First-principles data

Calculations on the reaction CH3O3S* + H* → MeSO3H at a full inhibitor layer of methanesulfonic acid (bound by MeSO3H + NH2* → CH3SO3* + NH3; 3.4 per nm²) on amorphous Si₃N₄ with surface densities of 4.3 NH₂ and 4.3 NH per nm² (in-plane cell area 1.16 nm²) with ωB97M-V//r²SCAN+rVV10 (remark: r2SCAN+rVV10 missed its lab check on layers' densities and losses; its edge-sharing tetrahedra may be unusually reactive; one patch of a glass that a learned potential made; the slab has a lower form) yield a reaction energy excluding product desorption of 3.24 eV, an E_rxn, separated final state of 4.44 eV and an E_des of the gaseous product of 1.20 eV. With r²SCAN+rVV10, we obtain for the reaction HfCp(NMe2)3 → C11H22HfN3* + H* (by C-H scission; HfCp(NMe2)3 = (cyclopentadienyl)tris(dimethylamido)hafnium) at a full inhibitor layer of pyridine (bound by pyridine → C5H4N* + ½ H2; 4.7 per nm²), less one molecule per cell, on pristine Cu(111) (in-plane cell area 1.48 nm²) (remark: not checked against measurements; a product has no bond to the surface, and might desorb) an E(adsorbed products) − E(separated reactants) of 0.28 eV. Calculations on the reaction Al(CH3)I* → Al(CH3)* + I* on Al-terminated θ-CuAl2(001) with RPBE//rev-vdW-DF2 (remark: this method puts whole depositions too far uphill) yield a reaction energy relative to isolated adsorbed species, without coadsorbate interactions of 0.22 eV. With r²SCAN+rVV10, we obtain for the reaction Si-CH3 + H2 → Si-H + CH4 of one molecule with one Si-CH3 bond in organosilica glass (SiCOH) with Si:CH3 = 3:1 (model composition Si₃₀C₁₀O₅₅H₃₀) (attack at the Si of one SiO3C1 unit, 1.83 Å bond taken as typical, leaving C attached to 3 H and 1 Si at 109°, 111° and 113° to this bond) (remark: this method missed its lab check on reaction energies; the glass is a bond-switching model) a net reaction energy (zero at infinitely separated molecule and glass, byproduct evolved as free gas, exothermic negative) of 0.01 eV. Calculations on the ligand transfer F* + Hhfac → hfac* + HF, which hands hfac to a top Al atom (originally bonded to 5 F) on AlF₃ (amorphous) (1.39 nm² slab cell) with r²SCAN+rVV10 (remark: not checked against measurements; one site of one small amorphous model; the product has a lower form) yield a reaction energy from the separated reactants to the separated products of 0.33 eV and a desorption energy of the volatile product of 0.52 eV. With optB88-vdW//rev-vdW-DF2, we obtain for the dissociation of cyclo[CH(O)CHCH₂CH₂CHCH]* into chd* and O* on the Ir(111) surface (chd: 1,3-cyclohexadiene) (remark: not checked against measurements) a reaction energy relative to isolated adsorbed species, without coadsorbate interactions of -0.52 eV. Calculations on CH₂C(C)C(C)CH₂* → 2 CH₂CC* on Ru(10-15) with optB88-vdW//rev-vdW-DF2 (remark: not checked against measurements) yield a reaction energy relative to isolated adsorbed species, without coadsorbate interactions of -0.54 eV. With rev-vdW-DF2//r²SCAN+rVV10, we obtain for the reaction Mo(NMe2)4 → C8H23MoN4* + H* (by C-H scission; Mo(NMe2)4 = tetrakis(dimethylamido)molybdenum) on bare Mo(110) (1.12 nm² cell) (remark: not checked against measurements; other bonds change too) a ΔEr for forming the adsorbed products from the non-interacting reactants, with the surface annealed of -5.12 eV. Calculations on SiCl₃F* dissociation to SiCl₂F* + Cl* over the Ru/Si-terminated CsCl-type RuSi(110) slab with r²SCAN+rVV10//rev-vdW-DF2 (remark: not checked against measurements) yield a reaction energy relative to isolated adsorbed species, without coadsorbate interactions of -0.95 eV. With rev-vdW-DF2, we obtain for *Ti(N(CH₃)₂)2Cl₂ + *AlI₂ → *Ti(N(CH₃)₂)2Cl + *AlClI₂ on Al₃Ti(110) (Al-terminated) (remark: this method puts whole depositions too far uphill) a reaction energy relative to isolated adsorbed species, without coadsorbate interactions of 0.04 eV. Calculations on the reaction CCHCHCHC* → CCHCHCC* + H* on Al/Ir-terminated IrAl(110) with optB88-vdW//rev-vdW-DF2 (remark: not checked against measurements) yield a reaction energy relative to isolated adsorbed species, without coadsorbate interactions of 0.66 eV. With r²SCAN+rVV10, we obtain for the reaction RuCp2 → Ru(C5H5)* + C5H5* (dissociative adsorption) on pristine Ta(110) surface (in-plane supercell area 1.23 nm²) (remark: not checked against measurements) an E_rxn (product vs. separated reactants) of -5.09 eV and a reaction energy for the lowest-energy site found, from separated reactants to product of -5.26 eV. With HSE06-D3(BJ)//r²SCAN+rVV10, we obtain for the reaction Br* + H* → HBr(g) (recombinative desorption) at an atom of a step's edge and the lower terrace's nearest (Si-Br and C-H) on otherwise hydrogen-terminated 4H-SiC(000-1) surface with steps one bilayer high (in-plane supercell area 2.62 nm²) (remark: not checked against measurements; other bonds change too) an E_rxn to fully separated products of 4.85 eV, an E_rxn, adsorbed final state, no desorption of 4.01 eV and a desorption energy of the gas-phase product of 0.84 eV. Calculations on the reaction Me-amd* + HI* → HMe-amd* + I* on Ni(111) (HMe-amd: N,N'-dimethylacetamidine, Me-amd: N,N'-dimethylacetamidinate) with rev-vdW-DF2 (remark: not checked against measurements) yield a reaction energy relative to isolated adsorbed species, without coadsorbate interactions of -1.71 eV. With rev-vdW-DF2, we obtain for the dissociation of Si(CH₃)₂(OC(CH₃)(CHC(CH₃)(O)))* into Si(CH₃)(OC(CH₃)(CHC(CH₃)(O)))* and CH₃* on Co(0001) (remark: not checked against measurements) a reaction energy relative to isolated adsorbed species, without coadsorbate interactions of -0.27 eV. Calculations on the surface reaction N(CH₃)₂* + NH₃* ⟶ HN(CH₃)₂* + NH₂* on the N/Ti-terminated TiN(100) slab with optB88-vdW//rev-vdW-DF2 (remark: not checked against measurements) yield a reaction energy relative to isolated adsorbed species, without coadsorbate interactions of 0.11 eV. Calculations on the reaction GeH4 → GeH3* + H* on amorphous HfO₂ with 6.7×10¹⁴ OH/cm² (in-plane cell area 1.19 nm²) with HSE06-D3(BJ)//r²SCAN+rVV10 (remark: not checked against measurements; one patch of a glass that a learned potential made; the product is barely a minimum) yield an E(adsorbed products) − E(separated reactants) of 0.84 eV. Calculations on the reaction OH* → H* + O* on Si-terminated C49-TiSi2(021) (axes a < c < b) with optB88-vdW//rev-vdW-DF2 (remark: not checked against measurements) yield a reaction energy relative to isolated adsorbed species, without coadsorbate interactions of -0.47 eV. With rev-vdW-DF2, we obtain for TaI₅* + SiCl₃* -> TaI₄* + SiCl₃I* on Si-terminated TaSi₂ (10-12) (remark: this method puts whole depositions too far uphill) a reaction energy relative to isolated adsorbed species, without coadsorbate interactions of 0.14 eV. With ωB97M-V//r²SCAN+rVV10, we obtain for the reaction HfI4 → HfI3* + I* on amorphous Al2O3 with 7.2 OH per nm² (1.11 nm² cell) (remark: not checked against measurements; one patch of a glass that a learned potential made; other bonds change too; the slab has a lower form) an E(adsorbed products) − E(separated reactants) of -2.60 eV. Calculations on the reaction CH3C(C)(CH2)NH2* → CH3C(C)CH2* + NH2* on Mo/N-terminated β-Mo2N(001) with optB88-vdW//rev-vdW-DF2 (remark: not checked against measurements) yield a reaction energy relative to isolated adsorbed species, without coadsorbate interactions of -0.54 eV. With optB88-vdW//r²SCAN+rVV10, we obtain for the reaction MoCp2H2 → MoH(C5H5)2* + H* (MoCp2H2 = bis(cyclopentadienyl)dihydridomolybdenum) at a full inhibitor layer of aniline (bound by aniline → C6H6N* + ½ H2; 2.0 per nm²) on pristine W(110) (in-plane cell area 1.48 nm²) (remark: not checked against measurements; a spectator ligand has slipped on or left its metal) an E(adsorbed products) − E(separated reactants) of -1.38 eV. With optB88-vdW//rev-vdW-DF2, we obtain for MoF₆(a) + Si(a) → MoF₅(a) + SiF(a) on Mo₅Si₃(110) (Si-terminated) (remark: this method puts whole depositions too far uphill) a reaction energy relative to isolated adsorbed species, without coadsorbate interactions of -1.89 eV. With rev-vdW-DF2, we obtain for the reaction Co(iPr-dad)2* → Co(CH3CH(CH3)NCHCNCH(CH3)CH3)(iPr-dad)* + H* on Si-terminated CoSi2(111) (iPr-dad: 1,4-diisopropyl-1,4-diazabutadiene) (remark: this method puts whole depositions too far uphill; close to its periodic image, so may depend on the cell's size) a reaction energy relative to isolated adsorbed species, without coadsorbate interactions of -2.63 eV.